compound; space group; system; functional; remark; result
ZB indium(III) phosphide; -; diffusion of the Ca_In-V_In complex, path: the lowest for long-range travel, charge -4; DFT-r2SCAN; "the pair may not be bound; a rival form or path lies close; this method missed its lab check"; "migration energy Em at ΔV/V0 = -1.5% (hydrostatic) 1.685 eV; migration energy Em at ΔV/V0 = +1.5% (hydrostatic) 1.743 eV; migration energy at -2% biaxial strain in the (001) plane for the most favorable orientation 1.554 eV; migration energy at +2% biaxial strain in the (001) plane for the most favorable orientation 1.632 eV; activation energy for migration in the most favorable orientation, uniaxially stressed along [110] to -1% strain 1.643 eV; activation energy for migration in the most favorable orientation, uniaxially stressed along [110] to +1% strain 1.699 eV"
wurtzite ZnO; P63mc; Be migration by the vacancy mechanism, path: the lowest for long-range travel, on Zn's site, paired with a vacancy of Zn, charge -2; DFT-r2SCAN; "a rival form or path lies close; not checked against measurements"; "migration energy Em at ΔV/V0 = -1.5% (hydrostatic) 1.762 eV; migration energy Em at ΔV/V0 = +1.5% (hydrostatic) 1.551 eV; migration energy at -2% biaxial strain in the (001) plane 1.822 eV; migration energy at +2% biaxial strain in the (001) plane 1.433 eV; activation energy for migration in the most favorable orientation, uniaxially stressed along [100] to -1% strain 1.684 eV; activation energy for migration in the most favorable orientation, uniaxially stressed along [100] to +1% strain 1.637 eV"